1. α-cristobalite SiO2(101) with 4.9 single silanols per nm², band of the antisymmetric deformation of CH3 bonded to C (12 modes per cell) at the reacting site after the step O-H* + Mo(NtBu)2(NMe2)2 → O-Mo(NtBu)2(NMe2)* + HNMe2, 1.6 nm² cell: rev-vdW-DF2 (remark: such values missed their lab check in r2SCAN+rVV10; the product may have lower forms) harmonic freq. (intensity-weighted avg.) 1441 cm-1
2. pristine Si(001)(2×1), band of the wag of AsH2 bonded to Ge (one mode per cell) at the reacting site after the step AsH3(g) → AsH2* + H* (at neighbouring atoms of two dimers in one row (bare Ge and bare Ge)), 2.4 nm² supercell: PBEsol (remark: the product may have lower forms) ω_harm 559 cm-1